First-principles data

Task: estimate the transition-state theory on r2SCAN+rVV10 with RPBE's prefactor result for a single tin adatom at an A-type step, with its square microfacet, on Co(0001) (remark: this method missed its lab check on barriers).
Answer: k_edge per path for hopping along the step foot (T = 25 °C) 7.5e+08 s⁻¹, k_edge per path for hopping along the step foot (T = 100 °C) 3.6e+09 s⁻¹, k_edge per path for hopping along the step foot (T = 250 °C) 2.1e+10 s⁻¹ and k_edge per path for hopping along the step foot (T = 400 °C) 5.6e+10 s⁻¹

Q: What does transition-state theory on PBEsol give for a single iridium adatom at an A-type step, with its square microfacet, on Hf(0001) (remark: the same calculation in r2SCAN+rVV10 missed its lab check on barriers)?
A: The k_edge per path for hopping along the step foot (T = 25 °C) is 0.038 s⁻¹, the k_edge per path for hopping along the step foot (T = 100 °C) is 23 s⁻¹, the k_edge per path for hopping along the step foot (T = 250 °C) is 34000 s⁻¹ and the k_edge per path for hopping along the step foot (T = 400 °C) is 1.9e+06 s⁻¹.

Q: What does transition-state theory on PBEsol with r2SCAN+rVV10's prefactor give for a single tin adatom at a close-packed step of Cu(100) (remark: the same calculation in r2SCAN+rVV10 missed its lab check on barriers)?
A: The k_edge per path for hopping along the step foot (T = 25 °C) is 3e+08 s⁻¹, the k_edge per path for hopping along the step foot (T = 100 °C) is 1.7e+09 s⁻¹, the k_edge per path for hopping along the step foot (T = 250 °C) is 1.3e+10 s⁻¹ and the k_edge per path for hopping along the step foot (T = 400 °C) is 3.9e+10 s⁻¹.

Q: What does transition-state theory on r2SCAN+rVV10 give for a single manganese adatom at a close-packed step of Al(100) (remark: this method missed its lab check on barriers; the adatom is metastable, as it's lower once it enters or rearranges the surface)?
A: The k_edge per path for hopping along the step foot (T = 25 °C) is 6e+06 s⁻¹, the k_edge per path for hopping along the step foot (T = 100 °C) is 8.8e+07 s⁻¹, the k_edge per path for hopping along the step foot (T = 250 °C) is 1.9e+09 s⁻¹ and the k_edge per path for hopping along the step foot (T = 400 °C) is 1e+10 s⁻¹.

Task: estimate the transition-state theory on PBEsol with r2SCAN+rVV10's prefactor result for a single titanium adatom at an A-type step, with its square microfacet, on Re(0001) (remark: the same calculation in r2SCAN+rVV10 missed its lab check on barriers).
Answer: k_edge per path for hopping along the step foot (T = 25 °C) 3.3e+06 s⁻¹, k_edge per path for hopping along the step foot (T = 100 °C) 5.8e+07 s⁻¹, k_edge per path for hopping along the step foot (T = 250 °C) 1.5e+09 s⁻¹ and k_edge per path for hopping along the step foot (T = 400 °C) 9.4e+09 s⁻¹

Q: What does transition-state theory on r2SCAN+rVV10 with PBEsol's prefactor give for a single nickel adatom at an A-type step, with its square microfacet, on Rh(111) (remark: this method missed its lab check on barriers; the slab's magnetism may be an artefact)?
A: The k_edge per path for hopping along the step foot (T = 25 °C) is 480 s⁻¹, the k_edge per path for hopping along the step foot (T = 100 °C) is 52000 s⁻¹, the k_edge per path for hopping along the step foot (T = 250 °C) is 1.1e+07 s⁻¹ and the k_edge per path for hopping along the step foot (T = 400 °C) is 2.1e+08 s⁻¹.

Task: estimate the transition-state theory on r2SCAN+rVV10 with PBEsol's prefactor result for a single Hf adatom at a B step (with a triangular microfacet) of Ru(0001) (remark: this method missed its lab check on barriers; the slab's magnetism may be an artefact).
Answer: k_edge per path for hopping along the step foot (T = 25 °C) 370000 s⁻¹, k_edge per path for hopping along the step foot (T = 100 °C) 7.9e+06 s⁻¹, k_edge per path for hopping along the step foot (T = 250 °C) 2.6e+08 s⁻¹ and k_edge per path for hopping along the step foot (T = 400 °C) 1.8e+09 s⁻¹

Q: What does transition-state theory on r2SCAN+rVV10 with PBEsol's prefactor give for a single Mn adatom at an A step (with a square microfacet) of Pd(111) (remark: this method missed its lab check on barriers; the slab's magnetism may be an artefact)?
A: The k_edge per path for hopping along the step foot (T = 25 °C) is 1.7e+06 s⁻¹, the k_edge per path for hopping along the step foot (T = 100 °C) is 3.3e+07 s⁻¹, the k_edge per path for hopping along the step foot (T = 250 °C) is 9.7e+08 s⁻¹ and the k_edge per path for hopping along the step foot (T = 400 °C) is 6.2e+09 s⁻¹.

Q: What does transition-state theory on PBEsol give for a single zinc adatom at a close-packed step of Nb(110) (remark: the same calculation in r2SCAN+rVV10 missed its lab check on barriers)?
A: The k_edge per path for hopping along the step foot (T = 25 °C) is 8.2e+07 s⁻¹, the k_edge per path for hopping along the step foot (T = 100 °C) is 6.4e+08 s⁻¹, the k_edge per path for hopping along the step foot (T = 250 °C) is 6.6e+09 s⁻¹ and the k_edge per path for hopping along the step foot (T = 400 °C) is 2.4e+10 s⁻¹.

Q: What does transition-state theory on r2SCAN+rVV10 give for a single rhodium adatom at a close-packed step of Pt(100) (remark: this method missed its lab check on barriers; functionals disagree on its spin)?
A: The k_edge per path for hopping along the step foot (T = 25 °C) is 1.2 s⁻¹, the k_edge per path for hopping along the step foot (T = 100 °C) is 390 s⁻¹, the k_edge per path for hopping along the step foot (T = 250 °C) is 290000 s⁻¹ and the k_edge per path for hopping along the step foot (T = 400 °C) is 1.2e+07 s⁻¹.

Q: What does transition-state theory on RPBE with r2SCAN+rVV10's prefactor give for a single Sn adatom at a close-packed step of Ir(100) (remark: the same calculation in r2SCAN+rVV10 missed its lab check on barriers)?
A: The k_edge per path for hopping along the step foot (T = 25 °C) is 22000 s⁻¹, the k_edge per path for hopping along the step foot (T = 100 °C) is 970000 s⁻¹, the k_edge per path for hopping along the step foot (T = 250 °C) is 7.2e+07 s⁻¹ and the k_edge per path for hopping along the step foot (T = 400 °C) is 7.8e+08 s⁻¹.

Q: What does transition-state theory on RPBE with PBEsol's prefactor give for a single iridium adatom at an A-type step, with its square microfacet, on Ti(0001) (remark: the same calculation in r2SCAN+rVV10 missed its lab check on barriers; the adatom is metastable, as it's lower once it enters or rearranges the surface; the prefactor is assumed, and may be tenfold off)?
A: The k_edge per path for hopping along the step foot (T = 25 °C) is 6500 s⁻¹, the k_edge per path for hopping along the step foot (T = 100 °C) is 330000 s⁻¹, the k_edge per path for hopping along the step foot (T = 250 °C) is 3e+07 s⁻¹ and the k_edge per path for hopping along the step foot (T = 400 °C) is 3.6e+08 s⁻¹.

Q: What does transition-state theory on r2SCAN+rVV10 with RPBE's prefactor give for a single Hf adatom at a close-packed step of Ni(100) (remark: this method missed its lab check on barriers; the adatom is metastable, as it's lower once it enters or rearranges the surface)?
A: The k_edge per path for hopping along the step foot (T = 25 °C) is 2.5e+06 s⁻¹, the k_edge per path for hopping along the step foot (T = 100 °C) is 3.8e+07 s⁻¹, the k_edge per path for hopping along the step foot (T = 250 °C) is 8.4e+08 s⁻¹ and the k_edge per path for hopping along the step foot (T = 400 °C) is 4.7e+09 s⁻¹.

Task: estimate the transition-state theory on PBEsol result for a single zirconium adatom at a close-packed step of Au(100) (remark: the same calculation in r2SCAN+rVV10 missed its lab check on barriers; the adatom is metastable, as it's lower once it enters or rearranges the surface; the prefactor is assumed, and may be tenfold off).
Answer: k_edge per path for hopping along the step foot (T = 25 °C) 100000 s⁻¹, k_edge per path for hopping along the step foot (T = 100 °C) 4.6e+06 s⁻¹, k_edge per path for hopping along the step foot (T = 250 °C) 3.9e+08 s⁻¹ and k_edge per path for hopping along the step foot (T = 400 °C) 5e+09 s⁻¹

Task: estimate the transition-state theory on PBEsol with r2SCAN+rVV10's prefactor result for Sn/Zn(0001) (single adatom, B step, triangular microfacet) (remark: the same calculation in r2SCAN+rVV10 missed its lab check on barriers; only a scale, as the barrier is under 3 kT).
Answer: k_edge per path for hopping along the step foot (T = 400 °C) 7.1e+10 s⁻¹

Task: estimate the transition-state theory on RPBE with PBEsol's prefactor result for a single antimony adatom at a close-packed step of Ta(110) (remark: the same calculation in r2SCAN+rVV10 missed its lab check on barriers).
Answer: k_edge per path for hopping along the step foot (T = 25 °C) 590 s⁻¹, k_edge per path for hopping along the step foot (T = 100 °C) 50000 s⁻¹, k_edge per path for hopping along the step foot (T = 250 °C) 8e+06 s⁻¹ and k_edge per path for hopping along the step foot (T = 400 °C) 1.3e+08 s⁻¹

Q: What does transition-state theory on PBEsol with r2SCAN+rVV10's prefactor give for Au/Mg(0001) (single adatom, B step, triangular microfacet) (remark: the same calculation in r2SCAN+rVV10 missed its lab check on barriers; the adatom is metastable, as it's lower once it enters or rearranges the surface)?
A: The k_edge per path for hopping along the step foot (T = 25 °C) is 2.8e+06 s⁻¹, the k_edge per path for hopping along the step foot (T = 100 °C) is 4e+07 s⁻¹, the k_edge per path for hopping along the step foot (T = 250 °C) is 8e+08 s⁻¹ and the k_edge per path for hopping along the step foot (T = 400 °C) is 4.2e+09 s⁻¹.